[r2SCAN+rVV10] adsorbate-free W(110), Cl atom (in ClMoO2; bonded to Mo, and to W of the surface) of reacted MoO2Cl2 (split into ClMoO2 (on W) and Cl (on W)), surface coverage 0.88 nm⁻² (remark: other products may be lower): bond length Cl-Mo = 2.42 Å, bond length Cl-W (to the surface) = 2.57 Å, height above the adsorbate-free surface's top heavy atom = 2.7 Å
[r2SCAN+rVV10] adsorbate-free Ru(0001), Cl atom (in Cl3MoO; bonded to Mo, and to 2 Ru of the surface; one of 2 alike) of the adsorbed product of the step MoOCl4 → MoOCl3* + Cl*, surface coverage 0.99 nm⁻² (remark: the product may have lower forms): bond length Cl-Mo = 2.70 Å, shortest bond length Cl-Ru (to the surface) = 2.57 Å, longest bond length Cl-Ru (to the surface) = 2.60 Å, height above the adsorbate-free surface's top heavy atom = 2.2 Å
[r2SCAN+rVV10] hydroxylated m-HfO2(-111) slab with 2.3 singly coordinated and 2.3 bridge-bonded OH groups per nm² of surface, Cl atom (in Cl4Mo; bonded to Mo) of the adsorbed product of the step O-H* + MoCl5 → O-MoCl4* + HCl, surface coverage 0.76 nm⁻² (remark: the product may have lower forms): bond length Cl-Mo = 2.29 Å, height above the adsorbate-free surface's top heavy atom = 3.2 Å
[r2SCAN+rVV10] adsorbate-free Co(0001), Cl atom (bonded to Mo) of intact adsorbed MoCl5, surface coverage 1.19 nm⁻² (remark: at best metastable, as a reacted form is lower): bond length Cl-Mo = 2.33 Å, height above the adsorbate-free surface's top heavy atom = 4.5 Å
[r2SCAN+rVV10] bare Al(111), Cl atom (in Cl4Mo; bonded to Mo; one of 2 alike) of the adsorbed product of the step MoCl5 → MoCl4* + Cl*, coverage 0.91 per nm² (remark: the product may have lower forms): bond length Cl-Mo = 2.42 Å, height above the adsorbate-free surface's top heavy atom = 2.6 Å
[r2SCAN+rVV10] bare, unpassivated (100) TiN, Cl atom (in ClMoO2; bonded to Mo, and to Ti of the surface) of the adsorbed product of the step MoO2Cl2 → MoO2Cl* + Cl*, surface coverage 0.86 nm⁻² (remark: the product may have lower forms): bond length Cl-Mo = 2.40 Å, bond length Cl-Ti (to the surface) = 2.57 Å, height above the adsorbate-free surface's top heavy atom = 2.6 Å
[r2SCAN+rVV10] uncovered (111) face of CoSi2 with a terminal silicon–cobalt–silicon trilayer, Cl atom (in Cl3Mo; bonded to Mo, and to Si of the surface; one of 3 alike) of reacted MoCl5 (split into Cl3Mo (on Co and Si), Cl (on Co and Si) and Cl (on Si)), surface coverage 0.91 nm⁻² (remark: other products may be lower): bond length Cl-Mo = 2.70 Å, bond length Cl-Si (to the surface) = 2.19 Å, height above the adsorbate-free surface's top heavy atom = 2.3 Å
[r2SCAN+rVV10] 4H-SiC(0001) surface with each topmost Si atom capped by one H atom, Cl atom (in ClMoO2; bonded to Mo) of the adsorbed product of the step Si-H* + MoO2Cl2 → Si-MoO2Cl* + HCl, surface coverage 1.02 nm⁻² (remark: the product may have lower forms): bond length Cl-Mo = 2.26 Å, height above the adsorbate-free surface's top heavy atom = 3.9 Å
[r2SCAN+rVV10] bare bixbyite In2O3(111), Cl atom (in ClMoO2; bonded to Mo) of the adsorbed product of the step MoO2Cl2 → MoO2Cl* + Cl*, coverage 0.56 per nm² (remark: the product may have lower forms): bond length Cl-Mo = 2.25 Å, height above the adsorbate-free surface's top heavy atom = 3.8 Å
[r2SCAN+rVV10] bare Mo(110), Cl atom (in ClMo; bonded to Mo) of reacted MoCl5 (split into ClMo (on Mo) and 4 × Cl (on Mo)), coverage 0.89 per nm² (remark: other products may be lower): bond length Cl-Mo = 2.31 Å, height above the adsorbate-free surface's top heavy atom = 4.1 Å
[r2SCAN+rVV10] pristine (101) facet of anatase TiO2, Cl atom (in ClMoO2; bonded to Mo, and to Ti of the surface) of the adsorbed product of the step MoO2Cl2 → MoO2Cl* + Cl*, surface coverage 0.86 nm⁻² (remark: the product may have lower forms): bond length Cl-Mo = 2.30 Å, bond length Cl-Ti (to the surface) = 2.88 Å, height above the adsorbate-free surface's top heavy atom = 1.9 Å
[r2SCAN+rVV10] bare α-Al2O3(0001), Cl atom (in Cl4Mo; bonded to Mo; one of 2 alike) of the adsorbed product of the step MoCl5 → MoCl4* + Cl*, coverage 0.73 per nm² (remark: the product may have lower forms): bond length Cl-Mo = 2.33 Å, height above the adsorbate-free surface's top heavy atom = 2.5 Å